[r²SCAN+rVV10] Tl₅CmS₄ (C2/m): distance to the next valence band of its spin = 0.27 eV
[r²SCAN+U] K₃CrO₆H₆ (R3̄c): distance to the next valence band of its spin = 0.00 eV
[r²SCAN+U+rVV10] VHfCl₆ (P3̄1c): distance to the next valence band of its spin = 0.00 eV
[r²SCAN+rVV10] MnAg₂GeSe₄ (Pmn2₁): distance to the next valence band of its spin = 0.07 eV
[DFT-r2SCAN] RuPr₃O₇ (Amm2): distance to the next valence band of its spin = 0.01 eV
[r²SCAN+U] Na2Mn2Cl3F3 (R32): distance to the next valence band of its spin = 0.00 eV
[r²SCAN+U] FeLaGe₂O₇ (P2₁/c): distance to the next valence band of its spin = 0.00 eV
[r²SCAN+U] Ba2La2NiTe2O12 (R-3): distance to the next valence band of its spin = 0.00 eV
[r²SCAN+rVV10] NpCaBa₂S₆ (P2₁/c): distance to the next valence band of its spin = 0.00 eV
[r²SCAN+U] Co-1212 (CoCu₂YSr₂O₇): distance to the next valence band of its spin = 0.00 eV
[r²SCAN+rVV10] NpRbBr₆ (C2/m): distance to the next valence band of its spin = 0.23 eV
[DFT-r2SCAN] AgBi2F8 (C2/m): distance to the next valence band of its spin = 0.01 eV
[r²SCAN+U] Sn₂GaCeCl₈ (P1̄): distance to the next valence band of its spin = 0.44 eV, distance to the valence top of the other spin = 0.44 eV
[r²SCAN+U] TiCrYO₅ (Pbam): distance to the next valence band of its spin = 0.00 eV
[DFT-r2SCAN] Cu₃AgF₇ (P1̄): distance to the next valence band of its spin = 0.03 eV
[r²SCAN+U] beta-MnTe₂O₅: distance to the next valence band of its spin = 0.17 eV